compound & symmetry & case & theory & atomic volume [Å3/atom] \\
\hline
Ni$_{2}$Al$_{5}$ & I4/mmm, no. 139 & +2.4% [110] uniaxial strain & DFT (LDA) & 13.6 \\